Calculated properties

When gaseous GeMeI2 (name: diiodo(methyl)germanium) is calculated with binary-encounter-Bethe (BEB) theory on Hartree-Fock orbitals with an ωB97M-V threshold (remark: not checked against measurements), the Maxwellian electron-impact ionization rate coefficient at T<sub>e</sub> = 2 eV is 9.4e-16 m³/s, the Maxwellian electron-impact ionization rate coefficient at T<sub>e</sub> = 3 eV is 6.4e-15 m³/s, the Maxwellian electron-impact ionization rate coefficient at T<sub>e</sub> = 5 eV is 3.4e-14 m³/s and the Maxwellian electron-impact ionization rate coefficient at T<sub>e</sub> = 10 eV is 1.5e-13 m³/s. When a Ga atom (bonded to 5 O; to 4 O without the defect; 3.85 Å from the defect) at interstitial H (charge -1; as a hydroxyl; nearest metals Ga at 2.2 Å, Ga at 2.7 Å, Ga at 3.0 Å, Ga at 3.2 Å and Ga at 3.3 Å) in amorphous Ga<sub>2</sub>O<sub>3</sub> is calculated with HSE06 on r²SCAN geometries (remark: such values missed their lab check; a learned potential made the glass; metals trap two of the electrons, and in HSE06 such forms are almost never as stable as charge +1; includes a lasting rearrangement of the glass), the ⁷¹Ga NMR quadrupolar coupling parameter C_Q is 27.1 MHz. We ran rev-vdW-DF2 on MoO(PhEt) adsorbed on Mo(321) (PhEt: ethylbenzene) and found that its net Bader charge of the adsorbate is -1.90 e, its work function change upon adsorption at one adsorbate per 1.67 nm² is -0.42 eV and its highest unscaled harmonic adsorbate frequency ω<sub>max</sub> is 3075 1/cm. When a free-standing (011) film of 5 cation layers cut from non-polar orthorhombic (Pbcn) Hf0.5Zr0.5O2 (indexed on a 4.9 × 5.7 × 5.2 Å cell, Hf and Zr in alternate planes, bare) is calculated with r²SCAN+rVV10 (remark: not checked against measurements; it may have no barrier to the lower form; only metastable), the interlayer spacing between cation layers 1 and 2 (numbered from the surface with the higher vacuum level) is 1.778 Å, the interlayer spacing between cation layers 2 and 3 (numbered from the surface with the higher vacuum level) is 1.921 Å, the interlayer spacing between cation layers 3 and 4 (numbered from the surface with the higher vacuum level) is 1.965 Å and the interlayer spacing between cation layers 4 and 5 (numbered from the surface with the higher vacuum level) is 1.740 Å. We ran HSE06-D3(BJ)//r²SCAN+rVV10 on the reaction O-[C6H11]* + MoCl5 → O-MoCl4* + [C6H11]Cl at a full inhibitor layer of 3-hexyne (bound by hexyne + H* → C6H11*; 2.7 per nm²) on amorphous TiO<sub>2</sub> surface with an OH density of 4.1 nm⁻² (1.46 nm² surface unit cell) (remark: not checked against measurements; one patch of a glass that a learned potential made) and found that its reaction energy from the separated reactants to the adsorbed products is -1.84 eV. When an O vacancy defect in alpha-aluminum oxide (charge -1, spin 1/2, about C1 symmetry, nucleus: Al with 3 O at 1.92 to 2.03 Å, 2.68 Å from the atom with the most spin) is calculated with hybrid DFT (HSE06) (remark: this charge is never the stable one; the isotropic part lacks core polarization), the ²⁷Al isotropic hyperfine coupling constant is -9.33 MHz and the ²⁷Al dipolar hyperfine coupling b (A<sub>∥</sub> = a<sub>iso</sub> + 2b) is 26.1 MHz. When an isolated HCl molecule on defect-free, free-standing hexagonal bilayer SiO<sub>2</sub> is calculated with transition-state theory on RPBE-D3(0) on r²SCAN+rVV10 geometries (remark: not checked against measurements; rough, by a factor of ten or more; no tunnelling), the per-pore rate of crossing the membrane barrier as log₁₀(r/s⁻¹), from the free gas at 25 °C and 1 bar is -24.8 and the per-pore rate of crossing the membrane barrier as log₁₀(r/s⁻¹), from the free gas at 400 °C and 1 bar is -8.2. When a pair of neutral Ar and In atoms in vacuum (state: lowest found, ratio: interaction energy / unscreened nuclear repulsion energy) is calculated with scalar-relativistic r²SCAN (remark: not checked against measurements), the interatomic screening function at 3.25 Å separation is 2.52e-06. We ran transition-state theory on CCSD(T)//PBE0-D3(BJ) on the gas-phase reaction Ge(OMe)2 → GeH(OMe) + HCHO (remark: not checked against measurements; the saddle lies below the separated products) and found that its common logarithm of the unimolecular rate coefficient in the high-pressure limit (s⁻¹), 200 °C is -5.7, its common logarithm of the unimolecular rate coefficient in the high-pressure limit (s⁻¹), 300 °C is -2.4 and its common logarithm of the unimolecular rate coefficient in the high-pressure limit (s⁻¹), 400 °C is 0.0. When the gas-phase ligand exchange SiHCl3 + SiH3N(CH3)2 → SiCl3N(CH3)2 + SiH4 is calculated with ωB97X-D3(BJ), the entropy of the singlet transition state relative to the separated reactants at 298 K and 1 bar is -196.7 J/(mol K) and the zero-point energy of the singlet transition state relative to the separated reactants is 7.8 kJ/mol. We ran r²SCAN + T-matrix and Boltzmann transport on interstitial H in zinc-blende GaAs [F-43m] (charge +1, no free-carrier scattering, 1e20 defects/cm³) (remark: this method missed its lab check on dopants that give free carriers; the defect's scattering is probably a little low; rough, as an atom is too loosely held to be harmonic) and found that its suppression of the phonon thermal conductivity at 300 K is 36 % and its Δ(1/κ) at 300 K is 13 m K/kW. When an O atom (in C9H10O3Ru; bonded to C) of reacted tricarbonyl(2,3-dimethylbutadiene)ruthenium (split into C8H10O2Ru (on Ru) and CO (on Ru)) on pristine ruthenium (0001) substrate (surface coverage 0.99 nm⁻²) is calculated with r²SCAN ΔSCF on r²SCAN+rVV10 geometries (remark: not checked against measurements; other products may be lower), the initial-state part of the O 1s shift (relative to O bonded to C in gaseous Ru(dmbd)(CO)3, after adding the adsorbate-free surface's work function) is 0.50 eV. We ran RPBE//rev-vdW-DF2 on SiCl<sub>3</sub>I* → SiCl<sub>3</sub>* + I* on C49 TiSi<sub>2</sub>(021) (Si-terminated, a < c < b setting) (remark: not checked against measurements) and found that its surface reaction energy ΔE, each adsorbate in its own cell is -0.92 eV. We ran r²SCAN+rVV10//rev-vdW-DF2 on CH<sub>3</sub>CH<sub>2</sub>C(ads) → CH<sub>3</sub>CHC(ads) + H(ads) on NiSi(010) (Ni/Si termination, b < a < c) (remark: not checked against measurements) and found that its surface reaction energy ΔE, each adsorbate in its own cell is -0.34 eV. We ran PBE0-D3(BJ)/SMD//B3LYP-D4 on the aqueous reaction H3PO4 + SiF3(OAs(OH)2) → SiF3(OP(O)(OH)2) + As(OH)3 (undissociated molecules at 1 mol/L in pure water, no explicit solvent) (remark: checked against only a few measurements) and found that its free energy of reaction ΔG<sub>r</sub> (T = 25 °C) is 19.0 kJ/mol. When the reaction PHC(CH3)3* → PC(CH3)3* + H* (decomposition of an adsorbed fragment; the group's H moves to a surface Si atom that is three or more bonds from its site, and its P atom bonds to a surface Si atom that is two bonds from its site) at the two atoms of one dimer (Si-PHC(CH3)3 and Si-H) on otherwise clean silicon (001)-(2×1) surface (surface cell area 2.36 nm²) is calculated with RPBE//r²SCAN+rVV10 (remark: not checked against measurements), the net energy change on reaction, ΔE is -0.29 eV and the reaction energy into the product at the optimal site identified is -0.74 eV. We ran LAK on r²SCAN geometries on a Ga atom (neighbours O at 1.78, 1.81, 1.86 and 2.00 Å; nearest metal Ga at 2.76 Å; 3.74 Å from the defect) at an O vacancy (charge +2; the missing O was bonded to 2 In, 1 Ga and 1 Zn; nearest metals Zn at 2.0 Å, In at 2.4 Å, Ga at 2.6 Å, In at 2.8 Å and Zn at 3.2 Å) in a-InGaZnO<sub>4</sub> (cooling rate 3 K/ps) (remark: such values missed their lab check; a learned potential made the glass) and found that its ⁷¹Ga NMR quadrupolar coupling parameter C_Q is 34.3 MHz and its η<sub>Q</sub> is 0.74. We ran rev-vdW-DF2//r²SCAN+rVV10 on the reaction EtSH → SH* + C2H5* (EtSH = ethanethiol) on clean (111) surface of copper (0.88 nm² surface unit cell) (remark: r2SCAN+rVV10 missed its lab check on barriers) and found that its reaction barrier from the adsorbed state is 1.10 eV and its transition-state energy relative to the separated reactants is 0.36 eV. We ran harmonic transition-state theory on RPBE//rev-vdW-DF2 on SiH<sub>3</sub>Cl* → SiH<sub>2</sub>Cl* + H* on the Si-terminated TaSi<sub>2</sub>(10-12) surface (remark: it probably has a faster way to split) and found that its base-10 logarithm of the forward reaction rate constant in s⁻¹ at 200 °C is 13.0, its base-10 logarithm of the forward reaction rate constant in s⁻¹ at 300 °C is 13.1, its base-10 logarithm of the forward reaction rate constant in s⁻¹ at 400 °C is 13.1, its log10(k<sub>rev</sub>/s⁻¹) at 300 °C, per site at unit coverages is 10.1 and its log10 of the reaction probability per incident gas molecule at 300 °C is -2.2. We ran LAK on r²SCAN geometries on a Zn atom (bonded to 4 O; to 5 O without the defect; 3.85 Å from the defect) at an O vacancy (charge 0; the missing O was bonded to 2 Ga and 1 Zn; nearest metals Ga at 1.6 Å, Ga at 1.6 Å, Zn at 2.9 Å, Zn at 3.4 Å and Zn at 3.4 Å) in amorphous oxide of Ga and Zn in the atomic ratio 1:2 (remark: such values missed their lab check; a learned potential made the glass; includes a lasting rearrangement of the glass) and found that its ⁶⁷Zn NMR quadrupolar coupling parameter C_Q is -24.7 MHz. When CH<sub>3</sub>CH* → CH<sub>3</sub>* + CH* on Ni-terminated δ-Ni<sub>2</sub>Si(100) (b < a < c) is calculated with harmonic transition-state theory on RPBE//rev-vdW-DF2, the base-10 logarithm of the forward reaction rate constant in s⁻¹ at 200 °C is -0.3, the base-10 logarithm of the forward reaction rate constant in s⁻¹ at 300 °C is 2.1, the base-10 logarithm of the forward reaction rate constant in s⁻¹ at 400 °C is 3.7 and the log10(k<sub>rev</sub>/s⁻¹) at 300 °C, per site at unit coverages is 6.1. We ran DFT (r2SCAN) on Gd-doped layered hexagonal AlN (16.7% of cation sites, layers held flat) (ε<sub>xx</sub> = ε<sub>yy</sub> = 0% referred to the wurtzite phase's (0001) plane, one SQS realization, Al<sub>40</sub>Gd<sub>8</sub>N<sub>48</sub>) (remark: the same calculation in HSE06 missed its lab check; 4f levels left out) and found that its calculated VBM–CBM gap (counting any defect levels) is 2.56 eV. We ran LAK on r²SCAN geometries on the metal with the most spin at an O vacancy (charge +1) in In-Ga-Zn oxide (amorphous, 2:3:1 metal atomic ratio) (remark: not checked against measurements; a learned potential made the glass; the isotropic part lacks core polarization; such forms are almost never the stable ones; some sites may ionize in a larger cell) and found that its isotropic ¹¹⁵In hyperfine coupling (mean over 9 sites where that is In) is 4546 MHz, its lowest ¹¹⁵In Fermi contact hyperfine coupling over 9 sites where the metal in question is In is 2060 MHz, its isotropic ¹¹⁵In HFCC (maximum over 9 sites with In as that atom) is 6915 MHz, its scatter (1σ) of the isotropic ¹¹⁵In hyperfine coupling (over 9 sites where that is In) is 1849 MHz, its isotropic ⁶⁹Ga hyperfine coupling (mean over 16 sites where that is Ga) is 1976 MHz and its isotropic ⁶⁹Ga hyperfine coupling (lowest of 16 sites where that is Ga) is 815 MHz. When the gas-phase reaction Ga(OiPr) → Ga(OH) + propene is calculated with transition-state theory on CCSD(T)//PBE0-D3(BJ) (remark: not checked against measurements), the common logarithm of the unimolecular rate coefficient in the high-pressure limit (s⁻¹), 200 °C is -16.0, the common logarithm of the unimolecular rate coefficient in the high-pressure limit (s⁻¹), 300 °C is -10.7 and the common logarithm of the unimolecular rate coefficient in the high-pressure limit (s⁻¹), 400 °C is -7.0. We ran RPBE//r²SCAN+rVV10 on the reaction Al* + 3 F* + 3 HCOOH(g) → Al vacancy + Al(HCOO)3(g) + 3 HF(g) at a top Al atom (originally bonded to 5 F) on amorphous AlF<sub>3</sub> (surface unit cell of 1.39 nm²) (remark: r2SCAN+rVV10 missed its lab check on which materials etch; one site of one small amorphous model) and found that its overall ΔE per removed atom is 2.81 eV. When BaPtAs<sub>2</sub> [No. 63] (r²SCAN geometry, c < a < b setting) is calculated with PBEsol + Boltzmann transport with a constant mean free path (remark: not checked against measurements), the transverse ordinary magnetoresistance Δρ/ρ<sub>0</sub> (three-axis mean, B × mean free path = 100 T·nm) is 2.3 %, the transverse ordinary magnetoresistance Δρ/ρ<sub>0</sub> (three-axis mean, B × mean free path = 1000 T·nm) is 58 %, the longitudinal orbital magnetoresistance Δρ/ρ at Bℓ = 100 T nm, averaged over three axes is 1.3 % and the longitudinal orbital magnetoresistance Δρ/ρ at Bℓ = 1000 T nm, averaged over three axes is 27 %. When an isolated pair of neutral P and Kr atoms (lowest electronic state found, classical scattering by the repulsive part of the potential, Kr striking P at rest, by laboratory energy) is calculated with scalar-relativistic r²SCAN (remark: not checked against measurements), the nuclear contribution to the stopping cross section at 371 eV is 577 eV Å², the nuclear contribution to the stopping cross section at 1112 eV is 983 eV Å², the nuclear contribution to the stopping cross section at 3705 eV is 1570 eV Å² and the nuclear contribution to the stopping cross section at 11116 eV is 2200 eV Å². We ran PBE0-D3(BJ)/SMD//B3LYP-D4 on the aqueous oxidation of the Si-Si bond of SiH2(OH)-SiH2CH3 (a cluster model of carbon-doped silicon) by HO2⁻ (3 additional explicit water molecules, 1 M etchant, stepwise oxidation) (remark: this method missed its lab check) and found that its Gibbs energy change ΔG for forming the prereaction complex from the separated reactants at 25 °C is -12.1 kJ/mol, its relative Gibbs energy of TS1 (Si-O formation, 25 °C, separated reactants taken as zero) is 26.1 kJ/mol, its relative Gibbs energy of the intermediate adduct (25 °C, separated reactants taken as zero) is 7.3 kJ/mol, its second transition-state free energy at 25 °C for silicon–oxygen bond formation with hydrogen transfer and cleavage of the Si–Si and O–O bonds, referenced to infinitely separated reactants is 22.8 kJ/mol and its Gibbs free energy change from the separated reactants to the product complex at 25 °C is -535.7 kJ/mol. When one N atom replacing one O atom in amorphous In-Ga-Zn oxide (In:Ga:Zn atomic ratio 3:1:2) (at an O site originally bonded to Zn at 1.94 Å, Ga at 1.95 Å, Zn at 2.06 Å, In at 2.24 Å, Fermi level at the conduction band minimum, against ½N2 and ½O2) is calculated with DD-PBE0 (remark: a learned potential made the glass; not checked against measurements, and a related check on crystals missed; one site in one model; may include the glass's own relaxation), the formation energy of the defect in the +1 charge state is 5.27 eV and the formation energy of the defect in the -1 charge state is 3.11 eV. When a single molybdenum atom on the (100) face of gold is calculated with r²SCAN+rVV10 (remark: the adatom is metastable, as it's lower once it enters or rearranges the surface; functionals disagree on its spin), the adatom–surface-atom exchange energy is -0.764 eV. We ran one-shot HSE06 on r²SCAN+rVV10 orbitals and geometries on an isolated slab with 5 metal-atom layers built from bulk P42/nmc HfO<sub>2</sub> in the (101) orientation (clean (1×2) slab, indexed to a 3.6 Å × 3.6 Å × 5.2 Å cell) (remark: not checked against measurements; it may have no barrier to the lower form; only metastable; the k-mesh can miss a band edge) and found that its ionization energy averaged over both surfaces is 8.02 eV, its E<sub>vac</sub> − E<sub>CBM</sub> averaged over both faces is 1.87 eV and its calculated VBM–CBM gap (counting any surface states) is 6.16 eV. We ran HSE06 (partly with r²SCAN force constants) + T-matrix and Boltzmann transport on Ni substituting for Si in 3C-silicon carbide (defect density 1e20 cm-3, -1 charge state, 3 unpaired spins, electron-phonon scattering not included) (remark: the same calculation in r2SCAN missed its lab check on dopants that give free carriers; leaves out scattering by the defect's spin or reorientation; may not be converged in the phonon mesh; from a small supercell, whose images affect the defect strongly) and found that its κ<sub>L</sub> (300 K, defect mass perturbation only) is 324 W/m-K.